{"compound": "MnSrF6", "space_group": "#166", "method": "the filling of voids (a learned potential's choice of filling)", "lithium uptake in atoms per formula unit": 1}